When InGeTe2 (R-3m) is calculated with HSE, the lowest optical phonon at the zone centre (negative if imaginary) is 38.50 cm⁻¹. When Co5AlTa2 (C222) (under uniaxial strain of +2.4% in the [100] direction) is calculated with DFT-LDA, the density of states within about 0.2 eV of the Fermi level is 1.029 states/eV per atom, the spin polarisation near the Fermi level is -23.63 % and the largest spin moment on one atom is 0.844 μB. We ran HSE on LaCaSi2 (Pmc21) and found that its energy of formation is -0.67 eV/atom. We ran HSE on Sn2Co2Ba (I4/mmm) (using the BaIr2Sn2 cell parameters) (remark: doubtful: the run may have ended in a false, metastable or unconverged electronic or spin state; without LO-TO splitting) and found that its top optical phonon is 181 cm-1. When ScLuS2BrCl (Pmm2) is calculated with r²SCAN+D3(BJ), the calculated band gap is 2.45 eV. We ran GGA-PBEsol on NiRhSb (P4/nmm) (remark: without LO-TO splitting) and found that its top optical phonon is 258 cm-1. We ran GGA-PBEsol on AuSrSi (P-6m2) and found that its phonon-limited resistivity at 300 K is 23.3 μΩ cm. When Hf2S (P63/mmc) is calculated with r²SCAN, the resistivity from phonons at 300 K (in the basal plane) is 45.39 μΩ cm, the resistivity from phonons at 300 K (along c) is 43.58 μΩ cm, the electron-phonon coupling constant λ is 0.304 and the electrons' mean free path at 300 K is 5.939 nm. When LiMgSb (P63mc) is calculated with GGA-PBEsol, the mean electron mass is 0.29 m_e. When Ca2MgPAs (Cmc21) (+0.8% biaxial strain in the (010) plane) is calculated with DD-PBE0, the calculated smallest direct gap is 2.275 eV. When ordered Mg0.2Zn0.8S0.2Se0.8 (I-4m2) is calculated with optB88-vdW, the calculated band gap is 1.45 eV. We ran HSE on SnNi5 (R32) and found that its density of states within about 0.2 eV of the Fermi level is 0.676 states/eV per atom. When TaRu3Ge2 (P4/mmm) (-1.6% uniaxial strain along [001]) is calculated with GGA-PBEsol (remark: without LO-TO splitting), the top optical phonon is 261 cm-1. When AlSnO3 (P-31m) is calculated with rev-vdW-DF2 (remark: doubtful: it includes the strain energy of another functional's geometry), the energy of formation is -2.35 eV/atom. We ran HSE on NbCsNa2O4 (I-42m) (remark: without LO-TO splitting) and found that its top optical phonon is 831 cm-1. When PdBaSb (P-6m2) is calculated with PET-OMat-S (machine-learned potential) (remark: without LO-TO splitting), the top optical phonon is 173 cm-1. When HfHgCl6 (R-3) (uniaxial [0001] strain of +4.5%, laterally clamped) is calculated with HISS, the calculated smallest direct gap is 3.882 eV. When NaLaSrSSe2 (Cmcm) is calculated with PET-OMat-S (machine-learned potential), the energy of formation is -1.72 eV/atom. When AlIrHfCa (F-43m) is calculated with HSE, the calculated smallest direct gap is 2.317 eV and the median energy of the optical transitions is 3.502 eV. We ran OFR2 on TiSr2GeO6 (Fm-3m) and found that its hole mass (harmonic mean over directions) is 1.079 m_e. When InSbS4 (P2/m) (-0.5% uniaxial strain along [010]) is calculated with HSE06+D3, the longest distance from In to its first shell of neighbours is 2.643 Å and the mean transverse strain is 0.131 %. When CaB2GeO6 (R-3) is calculated with B3LYP, the volume is 10.2 Å³/atom. We ran PET-MAD-S 1.6 (machine-learned potential) on Ag2MgSr3 (P4/mmm) and found that its shear modulus (Hill average) is 13.59 GPa, its Young's modulus (Hill average) is 34.90 GPa, its elastic constant C11 is 42.90 GPa, its elastic constant C12 is 18.03 GPa, its elastic constant C13 is 20.71 GPa and its elastic constant C33 is 37.57 GPa. We ran r²SCAN on TaVPt6 (Cmmm) and found that its net moment is 0.16 μB/atom.